Crystal & Space group & Functional & Remark & Calculated band gap [eV] \\
\hline
ordered Sn0.5Ge0.5Sb2Te4 & C2/m, no. 12 & HSEsol & doubtful: the step to a band edge, which was taken from another method's bands, may not hold here & 0.29 \\